crystal & space group & system & theory & remark & result \\
\hline
Pt7Te & Fm-3m & (100) surface & r2SCAN+rVV10 & - & surface energy γ 1.00 J/m² \\
(0001)-oriented Gd2VO2Se2 surface & R-3m, #166 & alternative termination & DFT-r2SCAN & may be polar & surface energy γ 1.71 J/m² \\
SrCu2O2 & I41/amd & Rb on Sr's site & the study of a defect (r2SCAN, against HSE06's band edges) & - & energy of formation of the defect with the Fermi energy at the gap centre, in the growth limit that favours it -0.37 eV \\
AuVO3 & Pnma, #62 & - & DFT-r2SCAN & - & bulk modulus 9 GPa \\
Sc3AlO6 & R-3, #148 & - & r2SCAN+rVV10 & - & net magnetic moment μ 0.00 μ_B/atom \\
SrCu2ZnSe3 & Pnma & (121) surface & DFT-r2SCAN & perhaps lowered by a distortion & surface energy γ 0.44 J/m² \\
ScPd2 & P6222, #180 & - & DFT-PBEsol & - & rigidity modulus 21 GPa; E 60 GPa \\
Sn2SF2 & I4/mmm, #139 & - & r2SCAN+rVV10 & - & net magnetic moment μ 0.00 μ_B/atom \\
Tb2MgNi9Ga3B3 & R-3m, #166 & - & DFT-r2SCAN & - & ρ_calc 8.16 g/cm³; energy relative to competing phases -9 meV/atom; DOS(EF) 0.55 per eV per atom \\
La2Co & I4/mcm & - & DFT-r2SCAN & - & net magnetic moment μ 0.00 μ_B/atom \\
Ti2TcAl & Pmma & (001) surface & DFT-r2SCAN & - & electron work function 4.50 eV \\
CaV7O8 & Fm-3m, #225 & - & r2SCAN+U & - & atomic volume 10.5 Å³/atom \\